Q: What does r²SCAN+rVV10 give for an isolated Mn adatom on Ag(100)?
A: The nearest-neighbour distance to Ag at the saddle point for the most facile hop is 2.60 Å, the vertical distance above the clean surface's outermost atom at the saddle of the minimum-barrier hop is 2.07 Å, the Bader charge in the transition state (TS) of the easiest hop is 0.51 e and the magnitude of the adatom's Hirshfeld magnetic moment (spin only) at the easiest hop's transition state is 5.19 μB.